DFT results

CsBOF2 [Cmc2_1] by r2SCAN → average volume per atom 16.8 Å³/atom
K2Dy4Cu4S9 [C2/m] by r²SCAN, of the electrons alone → n 2.549, birefringence Δn 0.165